an O vacancy in amorphous InGaZnO4 (cooled at 270 K/ps), Fermi level at the conduction band minimum, against ½O2 / DFT-HSE06 (remark: a learned potential made the glass; not checked against measurements) / σ<sub>Ef</sub> at the most stable site, over samples, q = +2: 0.26 eV / σ<sub>Ef</sub> at the most stable site, over samples, q = 0: 0.23 eV